DFT-PBE gives an ultrathin sheet of PbSi4C4Sn (R3m, #160) (2-layer slab) (remark: doubtful) a work function of 4.72 eV.

r2SCAN+rVV10 gives a neutral O vacancy (site 2 of 2) in ZnFe2HfO6 (R3) (40-atom cell) a total spin moment per cell of 0.002 μB and a maximum site-projected spin moment of 3.784 μB.